{"compound": "Mn5VO8", "space_group": "C2/m, #12", "method": "r2SCAN+U", "volume [Å^3/atom]": 11.6}
{"compound": "TbPt2Be2", "space_group": "I4/mmm, #139", "system": "neutral terbium vacancy defect", "method": "DFT-r2SCAN", "remark": "4f moments left out", "change in net magnetic moment per vacancy [μB]": 0.00}
{"compound": "distorted infinite-layer CaFeO2", "system": "carbon in an interstitial position", "method": "r2SCAN+U", "total magnetic moment of the cell with one extra C atom relative to the pristine cell [μB]": 2}
{"compound": "HgTl2O", "space_group": "R3m, #160", "method": "DFT-HSE06", "calculated bandgap energy [eV]": 0.69}
{"compound": "ScTaN2", "space_group": "P6_3/mmc, #194", "method": "DFT-r2SCAN", "volume [Å^3/atom]": 10.7}
{"compound": "Ga4SnSb2Te", "space_group": "I-4, #82", "method": "DFT-r2SCAN", "crystal density [g/cc]": 5.43, "cohesive energy (E_coh) [eV per atom]": 2.95}
{"compound": "ScCdSn", "space_group": "I4/mmm, #139", "method": "r2SCAN+rVV10", "mean surface energy of the equilibrium morphology [J/m2]": 0.99, "flatness of the minimum-surface-energy crystal shape": 1.13, "elongation ratio of the Wulff shape": 1, "Wulff shape sphericity Ψ": 0.89, "formation energy E_f of 5 nm NPs [eV per atom]": -0.289}
{"compound": "elpasolite Cs2NaSmF6", "method": "DFT-r2SCAN", "remark": "4f levels left out", "calculated bandgap energy [eV]": 7.90}
{"compound": "Ti8Hg4CN3", "space_group": "P-3m1, #164", "system": "(10-12)-oriented surface", "method": "DFT-r2SCAN", "surface formation energy [J/m2]": 1.80}
{"compound": "silver aluminium telluride", "space_group": "P-4m2, #115", "method": "DFT-r2SCAN", "E_f [eV per atom]": -0.41}
{"compound": "Ag8ZnIn24P16Te16", "space_group": "Cm, #8", "system": "no spin", "method": "r2SCAN+rVV10", "volume [Å^3/atom]": 28.9}
{"compound": "Nb4CrSi3", "space_group": "I4/mcm, #140", "system": "(210)-oriented surface", "method": "DFT-r2SCAN", "work function Φ [eV]": 4.29}